In1 Li2 Pd1 (F4̄3m, No. 216) (+0.75% axial strain in the [111] direction) was studied in PET-MAD-S 1.6 (machine-learned potential), where its energy relative to the unstrained cell equals 0.188 meV/atom and its uniaxial stress, positive in tension equals 0.560 GPa.
Ba1 Mn1 O5 Y2 (Immm, No. 71) (under uniaxial strain of +1.6% in the [100] direction, other dimensions fixed) was studied in PET-OMat-S (machine-learned potential), where its energy relative to the unstrained cell equals 2.474 meV/atom and its uniaxial stress, positive in tension equals 3.285 GPa.
O6 Pb1 Sn1 Sr2 (C2/m, No. 12) (+3% isotropic strain within the (001) plane) was studied in DFT-PBE, where its energy relative to the unstrained cell equals 14.47 meV/atom and its mean in-plane stress, positive in tension equals 5.256 GPa.
As1 B2 N1 (P4̄m2, No. 115) (+0.5% isotropic strain within the (110) plane) was studied in rSCAN, where its energy relative to the unstrained cell equals 0.648 meV/atom and its mean in-plane stress, positive in tension equals 2.389 GPa.
BaS (barium sulfide) (P6₃/mmc, No. 194) (under uniaxial strain of +2.4% in the [11̄00] direction, other dimensions fixed) was studied in PBE+D3, where its energy relative to the unstrained cell equals 3.479 meV/atom and its uniaxial stress, positive in tension equals 1.590 GPa.
rhombohedral tungsten disulfide (+0.8% axial strain in the [112̄0] direction) was studied in MACE-MPA-0+D3(BJ) (machine-learned potential), where its energy relative to the unstrained cell equals 0.888 meV/atom and its uniaxial stress, positive in tension equals 1.981 GPa.
Within MACE-MPA-0 (machine-learned potential), Cu1 Ni1 Ti2 (P2₁/m, No. 11) (under uniaxial strain of +1.5% in the [001] direction, other dimensions fixed) is found to have an energy relative to the unstrained cell of 2.326 meV/atom and a uniaxial stress, positive in tension of 3.483 GPa.
Within MACE-MPA-0 (machine-learned potential), Nb1 O6 Sr2 Ti1 (P4/mmm, No. 123) (-1% isotropic strain within the (001) plane) is found to have an energy relative to the unstrained cell of 3.024 meV/atom and a mean in-plane stress, positive in tension of -3.822 GPa.
MgS (magnesium sulfide) (P6₃mc, No. 186) (under uniaxial strain of -1.5% in the [11̄00] direction, other dimensions fixed) was studied in DFT-PBE, where its energy relative to the unstrained cell equals 1.394 meV/atom and its uniaxial stress, positive in tension equals -1.297 GPa.
Within DFT-r2SCAN, a nanosheet of C (carbon) (uniaxial strain εyy = +1%, y in-plane and ⊥ shortest lattice vector) is found to have an energy relative to the unstrained cell of 2.864 meV/atom and a uniaxial stress, positive in tension of 3.525 N/m.
Within PET-OMat-S (machine-learned potential), Co3 Ir2 Si10 (R3̄m, No. 166) (-0.8% isotropic strain within the (010) plane) is found to have an energy relative to the unstrained cell of 1.288 meV/atom and a mean in-plane stress, positive in tension of -1.836 GPa.
Within PET-MAD-S 1.6 (machine-learned potential), hexagonal close-packed lanthanum (+1.2% axial strain in the [112̄0] direction) (remark: doubtful: it relaxed to a cell whose proportions differ from the given one's by over 8%) is found to have an energy relative to the unstrained cell of 0.688 meV/atom and a uniaxial stress, positive in tension of 0.475 GPa.
Within PET-OMAD-S (machine-learned potential), Hf5 Sr1 (P2/m, No. 10) (+1.5% axial strain in the [010] direction) is found to have an energy relative to the unstrained cell of 1.505 meV/atom and a uniaxial stress, positive in tension of 1.349 GPa.
Within DFT-PBE, NiSb2 (Pnnm) (+2.4% biaxial strain in the (001) plane) (remark: doubtful) is found to have an energy relative to the unstrained cell of 10.87 meV/atom.
ordered Hf₀.₅Zr₀.₂₅Ti₀.₂₅O₂ (Pmm2, No. 25) (under biaxial strain of +2% in the (001) plane, other dimensions fixed) was studied in MACE-MPA-0 (machine-learned potential), where its energy relative to the unstrained cell equals 11.96 meV/atom and its mean in-plane stress, positive in tension equals 4.519 GPa.
Si5 Sn1 (Imm2, No. 44) (-3% isotropic strain within the (001) plane) was studied in GFN1-xTB (tight binding), where its energy relative to the unstrained cell equals 16.28 meV/atom and its mean in-plane stress, positive in tension equals -3.750 GPa.
Within DFT-PBE, Ni2 Pd1 Pt1 Si4 (Pm, No. 6) (-2% isotropic strain within the (100) plane) (remark: doubtful) is found to have an energy relative to the unstrained cell of 9.339 meV/atom.
Within SevenNet-0 (machine-learned potential), Au1 K1 S1 (Cmcm, No. 63) (under uniaxial strain of -2.4% in the [001] direction, other dimensions fixed) (remark: doubtful: it relaxed to a cell whose proportions differ from the given one's by over 8%) is found to have an energy relative to the unstrained cell of 0.839 meV/atom and a uniaxial stress, positive in tension of -0.365 GPa.
A nanosheet of ordered Hf₀.₅Zr₀.₂₅Ti₀.₂₅NBr (+2.25% equibiaxial in-plane strain) was studied in PET-OMat-S+D3(BJ) (machine-learned potential), where its energy relative to the unstrained cell equals 13.13 meV/atom and its mean in-plane stress, positive in tension equals 3.761 N/m.
Within Tersoff (force field), wurtzite beryllium oxide (P6₃mc, No. 186) (+1.2% isotropic strain within the (0001) plane) is found to have an energy relative to the unstrained cell of 3.554 meV/atom and a mean in-plane stress, positive in tension of 6.265 GPa.
Within PET-OMat-S (machine-learned potential), Hf1 N3 V1 Zr1 (P3m1, No. 156) (-2.4% isotropic strain within the (0001) plane) is found to have an energy relative to the unstrained cell of 14.61 meV/atom and a mean in-plane stress, positive in tension of -8.813 GPa.
Within PET-MAD-S 1.6+D3(BJ) (machine-learned potential), ZrTi3O8 (C222) (+2.4% biaxial strain in the (010) plane) is found to have an energy relative to the unstrained cell of 11.76 meV/atom and a mean in-plane stress, positive in tension of 6.526 GPa.
Within PET-OMat-S (machine-learned potential), LaYO3 (P3m1) (-1.2% biaxial strain in the (0001) plane) is found to have an energy relative to the unstrained cell of 3.448 meV/atom and a mean in-plane stress, positive in tension of -3.059 GPa.
ordered Li₀.₅Na₀.₅Cl₀.₅Br₀.₅ (R3m, No. 160) (+3% isotropic strain within the (0001) plane) was studied in DFT-PBE, where its energy relative to the unstrained cell equals 5.577 meV/atom and its mean in-plane stress, positive in tension equals 1.287 GPa.